{"formula": "gas-phase dissociation Si(nPr)F2⁺ → Si(nPr)F + F⁺", "xc": "ωB97M-V//ωB97X-D3(BJ)", "remark": "not checked against measurements", "energy change on dissociation at 0 K [eV]": 15.45}
{"formula": "amorphous Al2O3 with 7.2 OH per nm², carrying the product of MoF6 → MoF5* + F* (with one of the surface's O pulled off it and onto the Mo in the product's settled form, so that the unit has no bond to the surface)", "case": "reaction MoOF5* + H2 → MoHOF4* + HF, slab cell with a surface area of 1.11 nm²", "xc": "r2SCAN+rVV10", "remark": "not checked against measurements; one patch of a glass that a learned potential made; the precursor's own reaction is doubtful; the slab has a lower form", "activation barrier relative to the adsorbed state [eV]": 1.63, "apparent activation energy relative to the separated reactants [eV]": 1.52, "reaction energy from the separated reactants to the adsorbed products [eV]": 0.52, "reaction energy including product desorption, relative to the separated reactants [eV]": 1.05, "desorption energy E_des of the gas-phase product [eV]": 0.54}
{"formula": "nitrogen incorporated in place of oxygen in an amorphous Ga-Zn-O network (Ga-to-Zn ratio of 1 to 5)", "case": "oxygen position formerly bound to gallium (1.81 Å) and zinc (1.86, 1.92 Å), electron chemical potential at the CBM, atomic references ½N2 and ½O2", "xc": "HSE06 (relaxed in HSE06)", "remark": "a learned potential made the glass; not checked against measurements, and a related check on crystals missed; one site in one model", "E^f (q = 0) [eV]": 4.54, "E^f (q = -1) [eV]": 3.90}
{"formula": "a-InGaZnO4 model prepared by cooling at 270 K/ps", "case": "O atom (bonded to 1 In and 3 Zn at 1.97 to 2.15 Å) (the lower in coupling of 2 such), melt-quench model no. 1, without defects", "xc": "HSE06 on r2SCAN geometries", "remark": "such values missed their lab check; a learned potential made the glass", "¹⁷O quadrupolar coupling constant C_Q [MHz]": -1.28}